First-principles data

GAM predicts that PdCu2In [P4/mmm, tetragonal] has a mean density of states in a window of roughly ±0.4 eV centred on EF of 0.372 states/eV per atom.